[rev-vdW-DF2//r²SCAN+rVV10] a-HfO2 surface, F surface density 6.7 nm⁻², ligand transfer F* + Ga(NMe2)3 → NMe2* + GaF(NMe2)2, which hands NMe2 to a top Hf atom (originally bonded to 5 F and 1 O), 1.19 nm² surface cell (remark: r2SCAN+rVV10 missed its lab check on barriers; a higher saddle may lie on the way; a lower path may exist; one patch of a glass that a learned potential made; the product has a lower form; the surface is metastable, as it has a lower form): overall barrier including desorption (largest rise from any state to a later one) = 2.36 eV
[BEEF-vdW on rescaled rev-vdW-DF2 geometries] hydrogen in-diffusion at Ru(10-10), 1.4 hydrogen atoms nm⁻², surface to subsurface (depth ≤ 2.15 Å), most stable site in each region: effective barrier for the overall process, ZPE not included = 1.13 eV